First-principles data

| formula | space group | case | functional | remark | result |
|---|---|---|---|---|---|
| otherwise saturated H/Si(001)-(2×1) surface | - | reaction Ga(CH3)2* + H* → GaCH3* + CH4(g) (elimination from an adsorbed fragment; the group's CH3 leaves with the other site's H, and its Ga atom bonds to that site) at neighbouring atoms of two dimers in one row (Si-Ga(CH3)2 and Si-H), cell area 2.36 nm² | RPBE//r2SCAN+rVV10 | not checked against measurements | activation energy 1.96 eV; back-reaction barrier from the surface-bound products 1.79 eV |
| one Ar atom on free-standing graphene with a four-atom hole (one C and its three neighbours) | - | at the transition state for permeation | RPBE-D3(0) on r2SCAN+rVV10 geometries | - | net magnetic moment 1.89 μB |
| 3C-SiC | No. 216 | C–vacancy complex (C(Si)–V(Si)), 3C polytype, charge -1, spin 3/2, about Cs symmetry, nucleus: Si with 4 C at 1.83 to 1.94 Å, 3.51 Å from the atom with the most spin, mean of 2 alike | PBEsol on HSE06 geometries | the isotropic part lacks core polarization | ²⁹Si isotropic hyperfine coupling constant 6.25 MHz; ²⁹Si anisotropic hyperfine parameter b (with A∥ = a + 2b) -0.22 MHz |
| h-BN | No. 194 | Mn-on-B substitution, best-case growth conditions for incorporation, μ_Mn = -0.51 eV and μ_B = -1.77 eV with the elemental standard states as zero | r2SCAN+rVV10 with HSE06 band edges | not converged with the cell's size; an unsure finite-size correction; not checked against measurements | defect formation energy at the valence band maximum (q = +2) 1.74 eV |